α-alumina, nitrogen–hafnium complex (N_O–Hf_Al), lowest-energy structure taken separately for each charge
functional: DD-r²SCAN
remark: the supercell may bias an open shell's anisotropy; not checked against measurements
minimum eigenvalue of the elastic dipole tensor P(q = +1), electron chemical potential at the VBM (positive for a defect that expands the host): 16.9 eV
middle of the three eigenvalues of the elastic dipole P, charge state q = +1, Fermi level pinned at the VBM, P > 0 for expansion: 21.0 eV
largest eigenvalue of the defect force-dipole tensor at charge +1, with the Fermi level at the valence band edge (positive when the defect expands the lattice): 25.5 eV

monoclinic hafnium oxide in #14, tin–niobium complex (Sn_Hf–Nb_Hf), lowest-energy structure taken separately for each charge
functional: DD-r²SCAN
remark: not checked against measurements
minimum eigenvalue of the elastic dipole tensor P(q = +1), electron chemical potential at the VBM (positive for a defect that expands the host): -9.5 eV
middle of the three eigenvalues of the elastic dipole P, charge state q = +1, Fermi level pinned at the VBM, P > 0 for expansion: -5.9 eV
largest eigenvalue of the defect force-dipole tensor at charge +1, with the Fermi level at the valence band edge (positive when the defect expands the lattice): 0.3 eV